First-principles data

GaInS₃ (Cmc2₁); r2SCAN+D3(BJ); lowest q = 0 optical phonon frequency ν_opt (minus sign if imaginary): 42.92 cm^-1
damiaoite (In₂Pt), +1.5% uniaxial deformation along [110]; HSE06 hybrid DFT; lowest q = 0 optical phonon frequency ν_opt (minus sign if imaginary): 131.0 cm^-1
MoSi2-type PdZr₂; HSE06 hybrid DFT; lowest q = 0 optical phonon frequency ν_opt (minus sign if imaginary): 115.4 cm^-1
Al₂Ga₄As₅Sb (P3m1); DFT (PBEsol); lowest q = 0 optical phonon frequency ν_opt (minus sign if imaginary): 34.73 cm^-1; lattice thermal conductivity at 300 K, averaged over x, y and z: 20.96 W/mK; lattice contribution to the thermal conductivity normal to the c axis at 300 K: 24.16 W/mK; isotopically pure lattice thermal conductivity κ_pure at 300 K, averaged over x, y and z: 21.27 W/mK
NiFeP (P-62m), +3.6% [11-20]/[0001] shear strain; SevenNet-l3i5 (machine-learned potential); lowest q = 0 optical phonon frequency ν_opt (minus sign if imaginary): 58.64 cm^-1
Al₅CuTi₄ (P-6m2); DFT (PBEsol); lowest q = 0 optical phonon frequency ν_opt (minus sign if imaginary): 61.88 cm^-1; basal-plane resistivity due to electron-phonon scattering at 300 K: 33.41 μΩ-cm; phonon-limited electrical resistivity ρ_c at 300 K: 244.3 μΩ-cm; λ: 0.999; electron mean free path λ (300 K): 2.976 nm
AlCuI₄ (I-4); N12; lowest q = 0 optical phonon frequency ν_opt (minus sign if imaginary): 27.90 cm^-1; ε_∞ (isotropic average): 3.809; isotropically averaged refractive index n(λ → ∞): 1.952; n_e − n_o: 0.058
ordered Hf₁.₅Ti₀.₅Rh (P4mm), under biaxial strain of -2.25% in the (001) plane; DFT (PBEsol); lowest q = 0 optical phonon frequency ν_opt (minus sign if imaginary): 69.19 cm^-1
Pb₂C (I-4m2); DFT (PBEsol); lowest q = 0 optical phonon frequency ν_opt (minus sign if imaginary): 25.82 cm^-1
AgCuAu₂Sc₂ (I4/mmm); HSE06 hybrid DFT; lowest q = 0 optical phonon frequency ν_opt (minus sign if imaginary): 45.97 cm^-1
ordered IrCo₂Al₀.₅Ga₂.₅ (I4/mmm); SevenNet-l3i5 (machine-learned potential); lowest q = 0 optical phonon frequency ν_opt (minus sign if imaginary): 76.86 cm^-1
InNbTa (I4mm); DFT (PBEsol); lowest q = 0 optical phonon frequency ν_opt (minus sign if imaginary): 144.8 cm^-1; basal-plane resistivity due to electron-phonon scattering at 300 K: 20.54 μΩ-cm; phonon-limited electrical resistivity ρ_c at 300 K: 88.00 μΩ-cm; λ: 0.396; electron mean free path λ (300 K): 4.795 nm